Simulation summary

According to HSE06@PBE, HfSiC2 (space group P3m1) has a calculated bandgap energy of 1.76 eV.
At the HSE06@PBE level, Ba4Zn2AsPBi2 (space group Cm) (+3% biaxial strain in the (001) plane) shows a calculated bandgap energy of 0.78 eV.
In the lab, unstrained EuO (Fm-3m) shows a band gap of 1.12 eV. At the LAK level, rock-salt europous oxide (uniaxial strain ε = +0.5% along [111]) shows a calculated bandgap energy of 0.00 eV.
At the GGA-PBE level, a 2D slab of NbMoTe4 shows a calculated bandgap energy of 0.00 eV.